tetragonal Co2AlFe (space group P4/mmm, no. 123)
functional: DFT (r2SCAN)
remark: doubtful: it includes the strain energy of another functional's geometry
CoFe–CoAl mixing energy (Pm-3m endmembers as reference): 11.26 meV per atom